According to LAK on r²SCAN geometries, an O atom (bonded to 1 Ga and 3 Zn; 2.90 Å from the defect) at an O vacancy holding one H (charge -1; as H on metal; the missing O was bonded to 3 In and 1 Zn; nearest metals Zn at 1.7 Å, In at 2.0 Å, In at 2.3 Å, In at 2.3 Å and Zn at 3.0 Å) in amorphous InGaZnO4 (remark: such values missed their lab check; a learned potential made the glass; it may ionize in a larger cell; metals trap two of the electrons, and in HSE06 such forms are almost never as stable as charge +1) has a ¹⁷O NMR quadrupolar coupling parameter C_Q of 2.14 MHz.